| Compound | Space group | Method | Au-site Vzz [×10²¹ V/m²] | (Vxx − Vyy)/Vzz at the Au site | Au NQCC (absolute value) [MHz] | max. NQR freq. (Au) [MHz] |
|---|---|---|---|---|---|---|
| AuRu2La4 | Cc, no. 9 | r2SCAN meta-GGA | 31.8 | 0.83 | 420 | 233 |